{"compound": "ZrIr2In", "space_group": "I4/mmm", "system": "(100) surface, 8.6 Å film", "method": "HSE12s+SOC", "remark": "doubtful: it includes the strain energy of another functional's geometry", "surface energy [J m-2]": 2.21}
{"compound": "Sc4ZrRh5", "space_group": "P4/mmm", "system": "(101)-oriented surface, d_slab = 12.4 Å", "method": "vdW-DF", "remark": "doubtful: it includes the strain energy of another functional's geometry", "surface energy [J m-2]": 2.04}
{"compound": "Ag2AuGaF6", "space_group": "C2/m", "system": "(010) surface, 17.1 Å film", "method": "DFT-r2SCAN", "surface energy [J m-2]": 0.34}
{"compound": "YZr2Ga", "space_group": "Cmcm", "system": "(001)-oriented surface, d_slab = 8.3 Å", "method": "PET-OMAD-S (machine-learned potential)", "surface energy [J m-2]": 1.36}
{"compound": "ThCr2Si2-type HoFe2Si2", "space_group": "I4/mmm", "system": "(100) surface, 3.9 Å film", "method": "DFT-PBEsol", "surface energy [J m-2]": 2.23}
{"compound": "ordered Zr0.5Ti0.5O2", "space_group": "P2/c", "system": "(010)-oriented surface, d_slab = 10.2 Å", "method": "DFT-PBEsol", "surface energy [J m-2]": 0.68}
{"compound": "MgZr2Ir3", "space_group": "P4/mmm", "system": "(110)-oriented surface, d_slab = 9.3 Å", "method": "PET-OMat-S (machine-learned potential)", "surface energy [J m-2]": 1.48}
{"compound": "BaMgGaSn2", "space_group": "I-4m2", "system": "(100) surface, 9.4 Å film", "method": "DFT-r2SCAN", "surface energy [J m-2]": 0.59}
{"compound": "BaHg2", "space_group": "Imma", "system": "(110)-oriented surface, d_slab = 10.8 Å", "method": "DFT-HSE06", "remark": "doubtful: it includes the strain energy of another functional's geometry", "surface energy [J m-2]": 0.50}
{"compound": "MgSc2Fe", "space_group": "P4/mmm", "system": "(110) surface, 11.0 Å film", "method": "DFT-r2SCAN", "remark": "doubtful: the cells may be in different spin or electronic states, so their differences needn't come from the stated change", "surface energy [J m-2]": 1.61}
{"compound": "ZrAu", "space_group": "P4/nmm", "system": "(101)-oriented surface, d_slab = 12.2 Å", "method": "MS-PBEl", "remark": "doubtful: it includes the strain energy of another functional's geometry", "surface energy [J m-2]": 1.91}
{"compound": "Ti2Ag", "space_group": "I4/mmm", "system": "(100)-oriented surface, d_slab = 5.8 Å", "method": "BEEF-vdW", "remark": "doubtful: it includes the strain energy of another functional's geometry", "surface energy [J m-2]": 1.70}
{"compound": "Ga3AlBAs5", "space_group": "Cm", "system": "(010) surface, 5.8 Å film", "method": "MACE-MPA-0 (machine-learned potential)", "surface energy [J m-2]": 0.51}
{"compound": "Au2Al", "space_group": "Cmc21", "system": "(010) surface, 8.9 Å film", "method": "DFT-r2SCAN", "surface energy [J m-2]": 1.19}
{"compound": "LaScAl2", "space_group": "P4/mmm", "system": "(110)-oriented surface, d_slab = 7.5 Å", "method": "r2SCAN+SOC", "surface energy [J m-2]": 1.11}
{"compound": "VWGeSi3", "space_group": "P4mm", "system": "(110)-oriented surface, d_slab = 4.5 Å", "method": "DFT-r2SCAN", "surface energy [J m-2]": 1.97}